formula; symmetry; case; functional; remark; highest phonon wavenumber at q = 0 (without LO–TO splitting) [1/cm]
CaHMgSb; P4/nmm, #129; in the CaMgBiH lattice; DFT-PBEsol; without LO-TO splitting; 750